Formula, Space group, Method, Directional harmonic mean hole mass ⟨1/mh*⟩⁻¹ [mₑ]
Ba3SiSe5, I4/mcm, r2SCAN+D3(BJ), 0.554
V2ScLuO8, I-4m2, r2SCAN+D3(BJ)-ATM, 5.393